First-principles data

Q: What does TASK give for a Si dangling bond (backed by two N and one O) with As in place of the Si near the interface of SiO2 on Si3N4 (0.7 Å into the amorphous Si3N4 from interface 2) (remark: one site in one model; shallow levels aren't counted)?
A: The stable charge state at the a-Si<sub>3</sub>N<sub>4</sub> VBM is 0.00 e and the stable defect charge for the Fermi level at the bottom of the conduction band of amorphous Si<sub>3</sub>N<sub>4</sub> is -2 e.